Calculated properties

According to HSE06, V_O + H near the interface of o-Hf₀.₅Zr₀.₅O₂(100) on amorphous SiO₂ (3.0 Å deep in the o-phase Hf₀.₅Zr₀.₅O₂, relative to interface 1) (remark: one site in one model; a metastable level; the passivant doesn't stay bonded at the defect; a nearby site is lower; a lower state of another sort isn't counted; its depth differs with its charge; this method missed its lab check) has a (+3/+2) charge transition level above the VBM of orthorhombic Hf₀.₅Zr₀.₅O₂ of 4.49 eV.